DFT results

| Compound | System | Theory | Remark | Result |
|---|---|---|---|---|
| amorphous HfO2 with 6.7 OH/nm² | reaction C4H7O2* + H2O → nPrCOOH + OH* at a full inhibitor layer of butanoic acid (bound by nPrCOOH + OH* → C4H7O2* + H2O; 5.0 per nm²), 1.19 nm² cell | r2SCAN+rVV10 | one patch of a glass that a learned potential made; the saddle covers only an earlier part of the step; the saddle may be that of another motion; the top comes before the co-reactant splits | H–O separation at the saddle point for the bond that forms 1.73 Å; O–Hf separation at the saddle point for the bond that forms 2.33 Å; dTS(O–H) of the bond cleaved in the reaction 0.98 Å; lower bound on ν_imag of the transition state 52 1/cm |
| clean copper (111) surface | (ethylcyclopentadienyl)(pyrrolyl)ruthenium adsorbed on a full inhibitor layer of aniline (bound by aniline → C6H6N* + ½ H2; 5.4 per nm²), 1.48 nm² cell | optB88-vdW//r2SCAN+rVV10 | not checked against measurements | non-dissociative adsorption energy (negative if bound) -0.67 eV |
| clean ruthenium (0001) surface | reaction HfCl4 → HfCl4* (between the inhibitors) at a full inhibitor layer of butyltrihydroxysilane (bound by Si(nBu)(OH)3 → SiC4H11O3* + ½ H2; 5.1 per nm²), less one molecule per cell,, 1.57 nm² cell | r2SCAN+rVV10 | not checked against measurements; the reference layer relaxed to a lower form | energy change of reaction from isolated reactants to adsorbed products -1.93 eV |
| clean tungsten (110) surface | MoOCl4 adsorbed on a full inhibitor layer of aniline (bound by aniline → C6H6N* + ½ H2; 2.7 per nm²), less one molecule per cell,, 1.48 nm² cell | optB88-vdW//r2SCAN+rVV10 | not checked against measurements | non-dissociative adsorption energy (negative if bound) -5.51 eV |